{"compound": "indium monophosphide (InP)", "system": "hydrogen at an interstitial site complexed with substitutional nitrogen on the phosphorus site, charge +1, C3v symmetry", "method": "RPBE at r²SCAN's lattice", "H-N bond distance at the defect in the 64-site cell with one k-point [Å]": 1.032}